Computed values

| crystal | space group | case | method | remark | result |
|---|---|---|---|---|---|
| Cu | Fm-3m | cleavage fracture on a (111) plane decorated with Ru_Cu substitutional defects, Ru areal density 6.03 nm⁻², i.e. 1 per 3 in-plane primitive cells, uncharged cell, interlayer spacing 2.06 Å at the cut | RPBE on rescaled r²SCAN geometries | not checked against measurements; may be of another magnetic state | Griffith work of fracture after relaxation (both fracture surfaces together) 2.45 J m⁻² |
| amorphous multicomponent oxide with In, Ga and Zn cations in a mole ratio of 2:1:1 | - | Zn atom (bonded to 4 O; 3.91 Å from the defect) at an O vacancy (charge 0; the missing O was bonded to 1 In and 2 Ga; nearest metals In at 1.6 Å, Ga at 1.7 Å, Ga at 2.2 Å, Zn at 3.4 Å and Zn at 3.5 Å) | r2SCAN | not checked against measurements; a learned potential made the glass; with the core hole its sign may differ | initial-state Zn 1s core-level shift (CLS) from the mean Zn binding energy in the defect-free film 0.00 eV; initial-state Zn 1s core-level shift (CLS) from the same atom's binding energy in the pristine structure -0.16 eV |
| monoclinic ZrO2 | - | hydrogen–tantalum complex (H(i)–Ta(Zr)), ground-state configuration in each charge state | HSE06 | not checked against measurements | trap level Et − Ev (0/1-) 4.95 eV; ∂(ε(0/-1) − E_VBM)/∂P 15 meV/GPa; d(EC − ET)/dp, 0/-1 level -19 meV/GPa |
| bare Ru(0001) | - | band of the C-O stretch of O bonded to C and Ru (the higher in wavenumber of 2 such; one mode per cell) at the reacting site after the step Cu(acac)2 → Cu(acac)* + acac*, 1.0 nm² cell | r²SCAN+rVV10 | the product may have lower forms | mean bond distance of the stretching bonds 1.254 Å; longitudinal Cartesian force constant between the bonded atoms 45.9 eV/Å²; fraction of the band's vibrational character from the assigned motion 79 % |
| Si2H6* → 2 SiH3* step on the Si-terminated NiSi2(111) surface at a precoverage of 5.2 CH2CHCH2 per nm² | - | A = 1.15 nm² | optB88-vdW//rev-vdW-DF2 | not checked against measurements; the surface itself rearranges; the layer rearranges into a lower form than its reference; the layer has a lower arrangement that the search missed; the search may have missed a lower arrangement of the layer | reaction energy for separately adsorbed reactants and products 0.23 eV |
| reaction Ni(dmap)* → Ni* + dmap* on Al/Ni-terminated NiAl(110) precovered with 5.3 Al(CH3) per nm² | - | 0.94 nm² cell, dmap: 1-dimethylamino-2-propoxide | optB88-vdW//rev-vdW-DF2 | the same calculation in rev-vdW-DF2 missed its lab check on clean surfaces' barriers; the saddle has no imaginary mode on a rigid slab; a lower path may have been missed; DFT didn't follow the whole path | Ea from the adsorbed reactant 0.40 eV |
| Hf1 O4 Zr1 | Pc | vacancy–silicon complex (V(O)–Si(Hf)), polar orthorhombic phase, Hf and Zr in alternate (001) planes, charge -1, spin 1/2, on the O site with 2 Hf and 1 Zr at a mean 2.11 Å, about C1 symmetry, nucleus: Si with 2 O at 1.72 to 1.73 Å, part of the defect and with the most spin | r²SCAN on HSE06 geometries | the isotropic part lacks core polarization | isotropic HFCC of ²⁹Si -640 MHz; silicon-29 dipolar hyperfine coupling constant (A∥ − A_iso)/2 -57.2 MHz |
| clean (100) facet of the cubic polymorph of TaN (distorted structure) | - | C atom (bonded to 2 H, C and S) of intact adsorbed BuSH, 0.65 nm⁻² coverage | RPBE ΔSCF on r²SCAN+rVV10 geometries | its lab check passed, but had no case like this; the thin slab distorts; the surface is metastable, as it has a lower form; the slab is probably too thin, so it may be 0.4 eV off | EB(C 1s) (EF = 0, calibrated to one experimental line) 286.13 eV |
| CH2OH adsorbed on Mo(110) precovered with 12.5 CO per nm² | - | 1.12 nm² cell | optB88-vdW//rev-vdW-DF2 | the same calculation in rev-vdW-DF2 missed its lab check on clean surfaces | formation energy relative to CH4(g), H2O(g) and H2(g) 1.70 eV; shift in adsorption energy vs. the clean surface (positive if weaker) 1.22 eV |
| rearranged form of amorphous Al2O3 with F | - | one impact of a neutral 25 eV Ar atom, incident along the normal, aimed at a point 0.1 Å from the middle of the widest gap between the top atoms, on a line that passes 0.39 Å from Al 1.4 Å below the top and 1.55 Å from O 0.9 Å below the top, slab at 0 K, depths below the host's highest atom, negative above it | r²SCAN molecular dynamics | one trajectory, not a mean; a learned potential made the glass | instantaneous separation r between the projectile and its nearest neighbour at 1.2 fs 3.70 Å; instantaneous separation r between the projectile and its nearest neighbour at 7.1 fs 3.13 Å; instantaneous separation r between the projectile and its nearest neighbour at 13 fs 2.57 Å; instantaneous separation r between the projectile and its nearest neighbour at 19 fs 1.94 Å; instantaneous separation r between the projectile and its nearest neighbour at 25.2 fs 1.52 Å; instantaneous separation r between the projectile and its nearest neighbour at 28.2 fs 1.57 Å |
| amorphous HfO2 | - | one triplet O2 molecule, at one cell's bottleneck, centred 1.52 Å from the nearest atom of the undisturbed glass, closest contact O to O 2.11 Å | r²SCAN on r²SCAN+rVV10 geometries | not checked against measurements; a learned potential made the glass; bonds of the glass change; the search can miss sites where the gas takes an electron or reacts; for the intact gas, which may also react with the glass; the gas only turns or shifts at the saddle; the gas is partly an ion, which semilocal DFT favours; some of the gas's spin passes to the glass; a lower path may be missing | activation energy for permeation, from the gas phase to the top of the easiest path through the glass 4.18 eV; Ea for diffusion (highest transition state on the easiest route through the glass vs. the most stable site) 2.09 eV |
| AlH2(N(CH3)3)* → AlH2* + N(CH3)3* on the Al-terminated Ni2Al3(10-11) surface | - | - | harmonic transition-state theory on optB88-vdW//rev-vdW-DF2 | the same calculation in rev-vdW-DF2 missed its lab check on barriers; only an estimate, as no saddle converged | log₁₀ of the forward rate constant kf (s⁻¹) at 200 °C 7.5; log₁₀ of the forward rate constant kf (s⁻¹) at 300 °C 8.7; log₁₀ of the forward rate constant kf (s⁻¹) at 400 °C 9.5; log10 of the backward rate constant in site⁻¹ s⁻¹ at 300 °C and unit coverages 7.7 |
| (101)-oriented alpha-cristobalite SiO2 with a silanol number of 4.9 OH/nm2 (all single silanols) | - | reaction O-H* + Si(OMe)4 + H2O → O-Si(OMe)3* + MeOH + H2O (first ligand exchange), simulation cell of area 1.63 nm² | RPBE//r²SCAN+rVV10 | not checked against measurements | coadsorption energy of the two molecules before reaction (negative when bound) -0.33 eV; reaction energy from separated reactants to separated products -0.08 eV; energy of reaction ΔEr at the most favourable site studied (reactants and products both separated) -0.21 eV; energy change on going from infinitely separated reactants to surface-bound products, before any desorb -0.45 eV; ΔE_des of both gas products 0.37 eV |
| gaseous BCl2(iPr-amd)⁻ | - | doublet, anion of: dichloro(N,N'-diisopropylacetamidinato)borane | ωB97X-D3(BJ) | - | highest chlorine atomic spin population (Hirshfeld) 0.02; Hirshfeld spin population on the N,N'-diisopropylacetamidinato ligand 0.95 |
| Al1 In1 P2 | P-4m2 | barium-on-aluminum substitution (Ba(Al)) | HSE06 | a further charge may be stable; not checked against measurements | lowest thermodynamically stable charge state -1 e |
| gaseous Pt(CO)3(CNMe) | - | name: tricarbonyl(methyl isocyanide)platinum | ωB97M-V//ωB97X-D3(BJ) | - | Pt(5d) character of the hole left by vertical ionisation 50 %; C(2p) character of the hole left by vertical ionisation 21 %; C(2s) character of the hole left by vertical ionisation 14 %; O(2p) character of the hole left by vertical ionisation 10 %; fraction of the vertically ionized orbital outside the occupied free-atom shells 6 %; root-mean-square (RMS) radius of the orbital from which the electron is removed in vertical ionization 1.7 Å |
| La,Ta co-doped antipolar orthorhombic Pbca ZrO2 with 6.25% La and 6.25% Ta on the cation sites | - | epitaxially strained to the (001) plane of the polar phase at -2% biaxial strain, in its own lowest-energy orientation, single Zr28La2Ta2O64 SQS | HSE06 on r²SCAN+rVV10 geometries | not checked against measurements | computed Eg (counting any defect levels) 5.07 eV |
| a bilayer of HfSSe (S-Hf-Se from the bottom) on HfS2 midway between AbC AbC and AbC BcA stacking | - | sites lettered from the bottom, anions in capitals, strained to a common lattice | HSE06-D3(BJ) on r²SCAN+rVV10 geometries | not checked against measurements; sensitive to the layer spacing, which this method didn't relax | bilayer energy minus that of the AbC AbC stacking sequence 34.21 meV per unit cell |
| polar orthorhombic Hf0.5Zr0.5O2 (space group Pca2_1) with 3.12% of the cations replaced by Mg and 6.25% by Ta | - | fully relaxed, one Zr15Hf14Ta2MgO64 SQS, uniform switching through the tetragonal P4_2/nmc structure | LDA | not checked against measurements | ferroelectric switching energy barrier 53.5 meV per formula unit; reaction energy of polarization switching, E_final − E_initial, without dopant rearrangement -1.0 meV per formula unit; ferroelectric polarization Ps along c, half of the total reversal 2P_s 56.7 μC/cm2 |
| BN | F-43m | Pt on B's site, in the growth that favours it most, with chemical potentials relative to the elements of 0 eV for Pt and -1.6 eV for B | r²SCAN with HSE06 band edges | not converged with the cell's size; not checked against measurements | defect formation energy ΔHD,q (q = +1, EF = EV) 9.75 eV; defect formation energy ΔHD,q (q = 0, EF = EV) 11.72 eV; defect formation energy ΔHD,q (q = -1, EF = EV) 15.53 eV; defect formation energy ΔHD,q (q = -2, EF = EV) 20.45 eV; defect formation energy with EF halfway between the VBM and CBM 11.72 eV |
| Cu_4 on unpassivated Si(100) p(2×2) (buckled-dimer reconstruction) | - | lowest-energy geometry found, no chemical reaction with the support | rev-vdW-DF2 | the same calculation in r2SCAN+rVV10 missed its lab check; may include a change of the surface itself; an atom lies within the surface; includes the cost of raising sunken adatoms to the surface; the intact adatom is only metastable | average adatom–adatom binding energy per atom of the cluster, isolated-adatom reference (positive = attractive) 0.19 eV; energy to remove one atom from the cluster as an isolated adatom 0.26 eV |
| the transition state of the gas-phase reaction Hf(CH3)2Cp2 + SiH(NH2)3 → HfH(CH3)2Cp + Si(NH2)3(cyclo[CHCHCHCHCH]) | - | singlet path; second reactant: a molecular model of a hydride on nitride; surface modeled: silicon nitride | ωB97X-D3(BJ) | another of the model's groups binds in the highest saddle, which may lie too low | breaking Hf–C bond length 2.64 Å; MBO of the breaking Hf–C bond 0.54; breaking Si–H bond length 1.58 Å; MBO of the breaking Si–H bond 0.64; r(Hf–H) for the bond being formed 2.13 Å; Mayer bond order of the forming Hf-H bond 0.36 |
| hydroxylated β-Ga2O3(010) (5.8 terminal OH/nm², 5.8 bridging OH/nm²) | - | surface O atom (bonded to H and Ga, and to Ga of the adsorbate; 0.3 Å below the adsorbate-free surface's top heavy atom) beside the adsorbed product of the step O-GaMe2* + H2O → O-GaMe(OH)* + CH4 (earlier: GaMe3 binds at O-H and loses Me as CH4), 0.73 nm⁻² coverage | r²SCAN ΔSCF on r²SCAN+rVV10 geometries | its lab check passed, but had no case like this; the product may have lower forms | binding energy Eb of the oxygen 1s level with respect to the vacuum level of the surface without adsorbates (calibrated to one measured line) 537.89 eV; binding energy offset of the oxygen 1s photoemission peak from the substrate's own peak 2.15 eV; O 1s initial-state shift vs. the substrate line 1.18 eV; final-state (screening) contribution to the O 1s binding energy shift from the substrate line 0.97 eV |
| SnF4(001) surface | - | reaction Sn* + F* + H2O(g) → Sn(OH)* + HF(g) at a top Sn atom (originally bonded to 6 F), cell area 1.65 nm² | RPBE//r²SCAN+rVV10 | not checked against measurements | reaction energy of ligand uptake -0.10 eV |